compound; symmetry; method; remark; formation energy [eV per atom]
rhombohedral BiSbSe2Te; #166; PET-OMat-S+D3(BJ) (machine-learned potential); -; -0.25
Ga2In2P3As; Cc; optB88-vdW; doubtful: it includes the strain energy of another functional's geometry; -0.26
Cs2CuAuI6; I4/mmm; DFT (LDA); doubtful: it includes the strain energy of another functional's geometry; -0.97
cubic YPd2Bi; #221; DFT (LDA); doubtful: it includes the strain energy of another functional's geometry; -0.65
CuIrI6; C2/m; PET-MAD-S 1.6 (machine-learned potential); doubtful: it includes the strain energy of another functional's geometry; -0.29
orthorhombic KNa2Bi; #59; DFT (r2SCAN); -; -0.50
Ni4In3Sn2Sb; P3m1; vdW-DF-C09; -; -0.09
hexagonal Zr2FeIn3; #194; optB86b-vdW; "not the ground state; doubtful: it includes the strain energy of another functional's geometry"; -0.07
rhombohedral PbMnC2O6; #166; DFT-PBEsol; -; -1.41
tetragonal Dy2CuO4; #139; N12; doubtful: it includes the strain energy of another functional's geometry; -2.43
orthorhombic Y4Ga3Sn; #25; PET-OMat-S (machine-learned potential); -; -0.70
tetragonal Y2As; #129; DFT (LDA); -; -1.03